First-principles data

compound & space group & system & theory & remark & result \\
\hline
WSi2 & I4/mmm & free-standing 1.14 nm thick (110) film, 5 atomic layers, with 5.6 F atoms/nm² adsorbed in an ordered layer on the top face & r2SCAN meta-GGA & magnetic here, unlike the bulk, perhaps spuriously & optimized spacing between layers 1 and 2, counted from the top surface 2.264 Å; optimized spacing between layers 2 and 3, counted from the top surface 2.282 Å; optimized spacing between layers 3 and 4, counted from the top surface 2.273 Å \\
single zirconium atom on the (211) face of molybdenum & - & - & transition-state theory on RPBE with r²SCAN+rVV10's prefactor & the same calculation in r2SCAN+rVV10 missed its lab check on barriers; the prefactor is assumed, and may be tenfold off & per-path rate constant for adatom exchange with a surface atom at 25 °C 1.7e-11 s⁻¹; per-path rate constant for adatom exchange with a surface atom at 100 °C 7.7e-07 s⁻¹; per-path rate constant for adatom exchange with a surface atom at 250 °C 0.15 s⁻¹; per-path rate constant for adatom exchange with a surface atom at 400 °C 130 s⁻¹ \\
Si dangling bond with mixed back-bonding (two O, one Si) near SiO₂-covered Si(110) & - & 1.4 Å into the amorphous SiO2 from interface 1, total charge -1, reaction: Si-H → H in one of that atom's back bonds & HSE06 hybrid DFT & one path at one site in one model; the bonds that change differ from those named; this method missed its lab check & energy of the transition state relative to the neutral passivated site alone and an electron at the conduction edge of Si 2.93 eV \\
Ge on In's site near the interface of amorphous HfO2 on amorphous In3GaZn2O8 & - & 0.7 Å into the amorphous In3GaZn2O8 from interface 2, at a site bonded to 6 O & HISS & one site in one model; one charge is only metastable; the same calculation in HSE06 missed its lab check & thermodynamic charge-state transition energy (+1/0) measured from the valence band top of amorphous In₃GaZn₂O₈ 4.42 eV \\